| Crystal | Symmetry | Functional | Remark | VRH shear modulus G [GPa] | Modulus of elasticity (Hill average) [GPa] | Elastic tensor component C11 [GPa] | Elastic tensor component C12 [GPa] | Elastic tensor component C13 [GPa] | Elastic tensor component C33 [GPa] |
|---|---|---|---|---|---|---|---|---|---|
| Au4Ge4BiSb3 | #156 | PET-OMat-S (machine-learned potential) | doubtful: it relaxed to a cell whose proportions differ from the given one's by over 8% | 8.70 | 24.40 | 50.45 | 29.06 | 42.71 | 64.53 |